First-principles data

Crystal  Symmetry  Case  Theory  Average S–Si bond length (3 bonds of the defect S, 64-site supercell, single k-point) [angstrom]  Total magnetic moment (spin contribution) [Bohr magnetons]
diamond cubic elemental silicon  Fd-3m  substitutional tellurium dopant adjacent to a substitutional sulfur dopant, 0 charge state, C_3v configuration  r²SCAN  2.314  0